DFT results

ILuS in Pmmn, #59 | r2SCAN | electronic contribution to the dielectric constant: 4.57
monoclinic Al2O8Si2Sr in C2/c, #15 | r2SCAN | electronic contribution to the dielectric constant: 2.51
Na3SbS4 in I-43m | r2SCAN | electronic contribution to the dielectric constant: 4.37 | wavenumber of the lowest optical phonon at the Γ point: 54 cm^-1 | highest zone-centre phonon wavenumber with the longitudinal-optical (LO) correction: 399 cm^-1 | mean infrared-active phonon frequency: 64 cm^-1
CN4Th2 in Immm, #71 | r2SCAN | electronic contribution to the dielectric constant: 4.72 | wavenumber of the lowest optical phonon at the Γ point: 78 cm^-1 | highest zone-centre phonon wavenumber with the longitudinal-optical (LO) correction: 2194 cm^-1 | mean infrared-active phonon frequency: 260 cm^-1
PtZrSe4 in P2/c | r2SCAN | electronic contribution to the dielectric constant: 13.05
ordered Rb0.5Na0.5Br in Fd-3m, #227 | r2SCAN | electronic contribution to the dielectric constant: 2.62
AgBr in P63/mmc | r2SCAN | electronic contribution to the dielectric constant: 5.22 | minimum optical vibrational frequency: -51 cm^-1 | highest zone-centre phonon wavenumber with the longitudinal-optical (LO) correction: 149 cm^-1 [experiment: AgBr (Fm-3m): electronic permittivity = 4.6 (from n squared)]
PSY in Pnma, #62 | r2SCAN | electronic contribution to the dielectric constant: 10.76 | wavenumber of the lowest optical phonon at the Γ point: 54 cm^-1 | highest zone-centre phonon wavenumber with the longitudinal-optical (LO) correction: 420 cm^-1
HfClF3 in Cmcm | r2SCAN | electronic contribution to the dielectric constant: 2.65
α-O8Pb3V2 in C2, #5 | r2SCAN | electronic contribution to the dielectric constant: 5.00 | wavenumber of the lowest optical phonon at the Γ point: 41 cm^-1 | highest zone-centre phonon wavenumber with the longitudinal-optical (LO) correction: 901 cm^-1 | mean infrared-active phonon frequency: 66 cm^-1
Br2Li in I4/mmm, #139 | r2SCAN | electronic contribution to the dielectric constant: 3.25
K2Ca(TeO3)2 in R-3m | r2SCAN | electronic contribution to the dielectric constant: 3.00 | wavenumber of the lowest optical phonon at the Γ point: -68 cm^-1 | highest zone-centre phonon wavenumber with the longitudinal-optical (LO) correction: 783 cm^-1
Br3LiSn in P6_3, #173 | r2SCAN | electronic contribution to the dielectric constant: 4.68
RbAuP in P41212 | r2SCAN | electronic contribution to the dielectric constant: 6.67
K2Pb2Si2O7 in P-3m1 | r2SCAN | electronic contribution to the dielectric constant: 3.38 | wavenumber of the lowest optical phonon at the Γ point: 33 cm^-1 | highest zone-centre phonon wavenumber with the longitudinal-optical (LO) correction: 1027 cm^-1
NbNdO6Ti in Pna2_1, #33 | r2SCAN | electronic contribution to the dielectric constant: 5.40 | wavenumber of the lowest optical phonon at the Γ point: 23 cm^-1 | highest zone-centre phonon wavenumber with the longitudinal-optical (LO) correction: 857 cm^-1 | mean infrared-active phonon frequency: 90 cm^-1